Compound, Symmetry, Functional, Remark, Result, measured
MgPSe2S, C2/m, r²SCAN+rVV10, -, maximum phonon wavenumber 570 cm-1; frequency of the highest longitudinal optical (LO) mode at the Γ point 564 cm-1; mean vibrational frequency 230 cm-1; Debye temperature ΘD based on the mean phonon frequency ⟨ω⟩ 441 K; largest frequency gap in the phonon band structure 72 cm-1; zero-point energy 42.8 meV per atom, -
NbRhBa2O6, Fm-3m, DFT (r2SCAN), -, maximum phonon wavenumber 774 cm-1; mean vibrational frequency 321 cm-1; Debye temperature ΘD based on the mean phonon frequency ⟨ω⟩ 615 K; largest frequency gap in the phonon band structure 57 cm-1; zero-point energy 59.7 meV per atom; specific heat capacity at constant volume cV (T = 298 K) 0.353 kJ/(kg K), -
TiGe2, P6222, DFT (r2SCAN), -, maximum phonon wavenumber 300 cm-1; mean vibrational frequency 181 cm-1; Debye temperature ΘD based on the mean phonon frequency ⟨ω⟩ 347 K; largest frequency gap in the phonon band structure 0 cm-1; zero-point energy 33.6 meV per atom; specific heat capacity at constant volume cV (T = 298 K) 0.362 kJ/(kg K), -
NaNiH3, Pm-3m, DFT (r2SCAN), "may be too low, without LO-TO splitting", maximum phonon wavenumber 1462 cm-1, -
CrAlF6, R-3, r²SCAN+U, -, maximum phonon wavenumber 757 cm-1; frequency of the highest longitudinal optical (LO) mode at the Γ point 757 cm-1; mean vibrational frequency 362 cm-1; Debye temperature ΘD based on the mean phonon frequency ⟨ω⟩ 694 K; largest frequency gap in the phonon band structure 13 cm-1; zero-point energy 67.3 meV per atom, -
Y2Pd2O7, Fd-3m, DFT (r2SCAN), -, maximum phonon wavenumber 679 cm-1; frequency of the highest longitudinal optical (LO) mode at the Γ point 665 cm-1; mean vibrational frequency 376 cm-1; Debye temperature ΘD based on the mean phonon frequency ⟨ω⟩ 722 K; largest frequency gap in the phonon band structure 33 cm-1; zero-point energy 70.0 meV per atom, -
manganese thiochromite, C2/m, DFT (r2SCAN), -, maximum phonon wavenumber 381 cm-1; frequency of the highest longitudinal optical (LO) mode at the Γ point 377 cm-1; mean vibrational frequency 236 cm-1; Debye temperature ΘD based on the mean phonon frequency ⟨ω⟩ 453 K; largest frequency gap in the phonon band structure 6 cm-1; zero-point energy 43.9 meV per atom, -
ordered Mg0.5Cd0.5Se, P-4m2, r²SCAN+rVV10, -, maximum phonon wavenumber 322 cm-1; frequency of the highest longitudinal optical (LO) mode at the Γ point 322 cm-1; mean vibrational frequency 158 cm-1; Debye temperature ΘD based on the mean phonon frequency ⟨ω⟩ 304 K; largest frequency gap in the phonon band structure 63 cm-1; zero-point energy 29.4 meV per atom, -
NiCr2B2, Immm, DFT (r2SCAN), "may be too low, without LO-TO splitting", maximum phonon wavenumber 891 cm-1, -
Zr2ZnAg2F14, C2/m, DFT (r2SCAN), -, maximum phonon wavenumber 639 cm-1; frequency of the highest longitudinal optical (LO) mode at the Γ point 637 cm-1, -
ordered Sc4.5In1.5N, P-3m1, DFT (r2SCAN), -, maximum phonon wavenumber 452 cm-1; mean vibrational frequency 210 cm-1; Debye temperature ΘD based on the mean phonon frequency ⟨ω⟩ 403 K; largest frequency gap in the phonon band structure 92 cm-1; zero-point energy 39.1 meV per atom; specific heat capacity at constant volume cV (T = 298 K) 0.407 kJ/(kg K), -
potassium aluminum carbonate hydroxide, Cmcm, DFT (r2SCAN), -, maximum phonon wavenumber 3607 cm-1; frequency of the highest longitudinal optical (LO) mode at the Γ point 3607 cm-1; mean vibrational frequency 754 cm-1; Debye temperature ΘD based on the mean phonon frequency ⟨ω⟩ 1446 K; largest frequency gap in the phonon band structure 1916 cm-1; zero-point energy 140.2 meV per atom, -
MnAg2AsS4, I-4, DFT (r2SCAN), "has imaginary modes; may be too low, without LO-TO splitting", maximum phonon wavenumber 306 cm-1, -
AlCdCl4, P-1, r²SCAN+rVV10, -, maximum phonon wavenumber 536 cm-1; frequency of the highest longitudinal optical (LO) mode at the Γ point 536 cm-1; mean vibrational frequency 189 cm-1; Debye temperature ΘD based on the mean phonon frequency ⟨ω⟩ 362 K; largest frequency gap in the phonon band structure 117 cm-1; zero-point energy 35.1 meV per atom, -
luberoite (Pt5Se4), -, DFT (r2SCAN), -, maximum phonon wavenumber 251 cm-1; mean vibrational frequency 159 cm-1; Debye temperature ΘD based on the mean phonon frequency ⟨ω⟩ 304 K; largest frequency gap in the phonon band structure 0 cm-1; zero-point energy 29.5 meV per atom; specific heat capacity at constant volume cV (T = 298 K) 0.165 kJ/(kg K), -
SbAsP2, Cm, r²SCAN+rVV10, -, maximum phonon wavenumber 442 cm-1; frequency of the highest longitudinal optical (LO) mode at the Γ point 437 cm-1; mean vibrational frequency 203 cm-1; Debye temperature ΘD based on the mean phonon frequency ⟨ω⟩ 389 K; largest frequency gap in the phonon band structure 85 cm-1; zero-point energy 37.7 meV per atom, -
InMgF5, C2/c, DFT (r2SCAN), -, maximum phonon wavenumber 680 cm-1; frequency of the highest longitudinal optical (LO) mode at the Γ point 680 cm-1; mean vibrational frequency 286 cm-1; Debye temperature ΘD based on the mean phonon frequency ⟨ω⟩ 549 K; largest frequency gap in the phonon band structure 0 cm-1; zero-point energy 53.2 meV per atom, -
B11 ZrAg, P4/nmm, DFT (r2SCAN), -, maximum phonon wavenumber 218 cm-1; mean vibrational frequency 134 cm-1; Debye temperature ΘD based on the mean phonon frequency ⟨ω⟩ 256 K; largest frequency gap in the phonon band structure 0 cm-1; zero-point energy 24.9 meV per atom; specific heat capacity at constant volume cV (T = 298 K) 0.241 kJ/(kg K), -
KPdPS4, P42/mnm, r²SCAN+rVV10, -, maximum phonon wavenumber 609 cm-1; mean vibrational frequency 238 cm-1; Debye temperature ΘD based on the mean phonon frequency ⟨ω⟩ 457 K; largest frequency gap in the phonon band structure 120 cm-1; zero-point energy 44.3 meV per atom; specific heat capacity at constant volume cV (T = 298 K) 0.497 kJ/(kg K), -
alpha-cristobalite germania, P4_12_12, DFT (r2SCAN), -, maximum phonon wavenumber 963 cm-1; frequency of the highest longitudinal optical (LO) mode at the Γ point 963 cm-1; mean vibrational frequency 428 cm-1; Debye temperature ΘD based on the mean phonon frequency ⟨ω⟩ 820 K; largest frequency gap in the phonon band structure 231 cm-1; zero-point energy 79.5 meV per atom, "GeO2 (rutile, P42/mnm): Debye temperature 773.3 K (293 K, from elastic constants, Hill average of single-crystal elastic constants, ultrasonic pulse)"
FeTlCs2F6, Fm-3m, r²SCAN+U, -, maximum phonon wavenumber 512 cm-1; mean vibrational frequency 177 cm-1; Debye temperature ΘD based on the mean phonon frequency ⟨ω⟩ 340 K; largest frequency gap in the phonon band structure 77 cm-1; zero-point energy 32.9 meV per atom; specific heat capacity at constant volume cV (T = 298 K) 0.356 kJ/(kg K), -
MnNaAs, P4/nmm, DFT (r2SCAN), -, maximum phonon wavenumber 255 cm-1; frequency of the highest longitudinal optical (LO) mode at the Γ point 253 cm-1; mean vibrational frequency 156 cm-1; Debye temperature ΘD based on the mean phonon frequency ⟨ω⟩ 300 K; largest frequency gap in the phonon band structure 0 cm-1; zero-point energy 29.1 meV per atom, -
Ca4As2Te, Fd-3m, r²SCAN+rVV10, -, maximum phonon wavenumber 262 cm-1; mean vibrational frequency 148 cm-1; Debye temperature ΘD based on the mean phonon frequency ⟨ω⟩ 285 K; largest frequency gap in the phonon band structure 0 cm-1; zero-point energy 27.6 meV per atom; specific heat capacity at constant volume cV (T = 298 K) 0.380 kJ/(kg K), -
MnGe2F6, P2_1/c, r²SCAN+U, -, maximum phonon wavenumber 576 cm-1; frequency of the highest longitudinal optical (LO) mode at the Γ point 576 cm-1; mean vibrational frequency 236 cm-1; Debye temperature ΘD based on the mean phonon frequency ⟨ω⟩ 453 K; largest frequency gap in the phonon band structure 30 cm-1; zero-point energy 43.9 meV per atom, -
Ba2FeScO6, Fm-3m, r²SCAN+U, -, maximum phonon wavenumber 672 cm-1; mean vibrational frequency 304 cm-1; Debye temperature ΘD based on the mean phonon frequency ⟨ω⟩ 584 K; largest frequency gap in the phonon band structure 91 cm-1; zero-point energy 56.6 meV per atom; specific heat capacity at constant volume cV (T = 298 K) 0.434 kJ/(kg K), -
ordered AlAs0.5P0.5, I-42d, DFT (r2SCAN), -, maximum phonon wavenumber 468 cm-1; frequency of the highest longitudinal optical (LO) mode at the Γ point 468 cm-1; mean vibrational frequency 274 cm-1; Debye temperature ΘD based on the mean phonon frequency ⟨ω⟩ 525 K; largest frequency gap in the phonon band structure 47 cm-1; zero-point energy 50.9 meV per atom, -
Cs3SbO3, P2_13, r²SCAN+rVV10, -, maximum phonon wavenumber 672 cm-1; frequency of the highest longitudinal optical (LO) mode at the Γ point 672 cm-1; mean vibrational frequency 193 cm-1; Debye temperature ΘD based on the mean phonon frequency ⟨ω⟩ 371 K; largest frequency gap in the phonon band structure 256 cm-1; zero-point energy 35.9 meV per atom, -
InAgSiS4, I-4, DFT (r2SCAN), -, maximum phonon wavenumber 552 cm-1; frequency of the highest longitudinal optical (LO) mode at the Γ point 552 cm-1; mean vibrational frequency 228 cm-1; Debye temperature ΘD based on the mean phonon frequency ⟨ω⟩ 438 K; largest frequency gap in the phonon band structure 59 cm-1; zero-point energy 42.5 meV per atom, -
AlScSe3, Pnma, r²SCAN+rVV10, -, maximum phonon wavenumber 414 cm-1; mean vibrational frequency 191 cm-1; Debye temperature ΘD based on the mean phonon frequency ⟨ω⟩ 367 K; largest frequency gap in the phonon band structure 25 cm-1; zero-point energy 35.5 meV per atom; specific heat capacity at constant volume cV (T = 298 K) 0.370 kJ/(kg K), -
TaAl3LaSr3O12, Amm2, DFT (r2SCAN), "has imaginary modes; may be too low, without LO-TO splitting", maximum phonon wavenumber 982 cm-1, -
Al2Mg2SrN4, Cm, DFT (r2SCAN), -, maximum phonon wavenumber 815 cm-1; frequency of the highest longitudinal optical (LO) mode at the Γ point 815 cm-1; mean vibrational frequency 417 cm-1; Debye temperature ΘD based on the mean phonon frequency ⟨ω⟩ 800 K; largest frequency gap in the phonon band structure 0 cm-1; zero-point energy 77.6 meV per atom, -
Bi2PtFeZr2, I-42d, DFT (r2SCAN), -, maximum phonon wavenumber 272 cm-1; frequency of the highest longitudinal optical (LO) mode at the Γ point 268 cm-1; mean vibrational frequency 148 cm-1; Debye temperature ΘD based on the mean phonon frequency ⟨ω⟩ 284 K; largest frequency gap in the phonon band structure 0 cm-1; zero-point energy 27.5 meV per atom, -